Sr2Ti2As2OF2(100) slab [I4/mmm, no. 139], 4.0 Å film by HSE => calculated bandgap 0.75 eV
NaAlPH [Cmc21] by PBEsol+D3 => calculated bandgap 2.13 eV
Ti4SnN2O(11-20) slab [P-6m2, no. 187], 7.6 Å film by HISS => calculated bandgap 0.00 eV
RuCo2GeSi2 [P4mm], (110) surface, 4.1 Å film by GGA-PBEsol => calculated bandgap 0.00 eV